C substituted for one Ti atom 2.2 Å below the TiN(100) surface, optimized geometry has C off its nominal site | rev-vdW-DF2 (remark: metastable, as a structure with a displaced host atom lies over 1 eV lower) | shortest C–Ti distance 2.35 Å